First-principles data

hexagonal La2O3 [P-3m1], Sn on La's site, charge -2, spin 1/2, about C1 symmetry, nucleus: La with 7 O at 2.34 to 3.04 Å, 3.67 Å from the atom with the most spin
functional: PBEsol on HSE06 geometries
remark: this charge is never the stable one; the isotropic part lacks core polarization
isotropic hyperfine constant a_iso of ¹³⁹La: 25.0 MHz
anisotropic ¹³⁹La hyperfine coupling constant b (A∥ = a + 2b): 5.24 MHz

m-zirconium(IV) oxide, Ta-on-Zr substitution paired with a La-on-Zr substitution, charge +1, spin 1/2, about C1 symmetry, nucleus: La with 7 O at 2.24 to 2.46 Å, part of the defect, 4.42 Å from the atom with the most spin
functional: r2SCAN on HSE06 geometries
remark: hardly checked against measurements for such a metal; a lower, rearranged state exists; the isotropic part lacks core polarization
isotropic hyperfine constant a_iso of ¹³⁹La: 95.1 MHz
anisotropic ¹³⁹La hyperfine coupling constant b (A∥ = a + 2b): 31.8 MHz

hafnon (hafnium(IV) silicate), La-on-Hf substitution paired with an Al-on-Si substitution, charge -1, spin 1/2, about C1 symmetry, nucleus: La with 8 O at 2.30 to 2.48 Å, part of the defect, 4.8 Å from the atom with the most spin
functional: PBEsol on HSE06 geometries
remark: the isotropic part lacks core polarization
isotropic hyperfine constant a_iso of ¹³⁹La: 26.6 MHz
anisotropic ¹³⁹La hyperfine coupling constant b (A∥ = a + 2b): 23.9 MHz

ordered Hf0.5Zr0.5O2 [Pc, #7], W-on-Hf substitution paired with a La-on-Zr substitution, polar orthorhombic phase, Hf and Zr in alternate (001) planes, charge -3, spin 1, about C1 symmetry, nucleus: La with 8 O at 2.22 to 2.65 Å, part of the defect, 3.66 Å from the atom with the most spin
functional: HSE
remark: hardly checked against measurements for such a metal; the isotropic part lacks core polarization
isotropic hyperfine constant a_iso of ¹³⁹La: 3.00 MHz
anisotropic ¹³⁹La hyperfine coupling constant b (A∥ = a + 2b): 0.46 MHz